Simulation summary

Formula, Case, Theory, Remark, IIR per cell (E ⊥ surface) [km/mol]
Q³ α-cristobalite SiO₂(101) surface (4.9 SiOH nm⁻²), "band of the bend of OH bonded to La (one mode per cell) at the reacting site before the step La-O-H* + Hf(NMe2)4 → La-O-Hf(NMe2)3* + HNMe2 (earlier: LaCp3 binds at O-H and loses Cp as CpH, then H2O replaces the grafted group's Cp with OH, releasing CpH (twice)), 1.6 nm² cell", rev-vdW-DF2, "not checked against measurements; other bonds also changed, which the equation doesn't show; less sure, as it couples to atoms that were held", 7.2
Si(110) surface with all other sites capped by H, "band of the Si-Si stretch of SiH3 bonded to Si (mixed with the Ge-Si stretch of SiH2 bonded to Ge and Si; one mode per cell) at the reacting site after the step Si2H6(g) → Si2H5* + H* (at two bonded surface atoms (bare Ge and bare Ge)), 1.3 nm² cell", r²SCAN+rVV10, not checked against measurements; the product may have lower forms, 0.7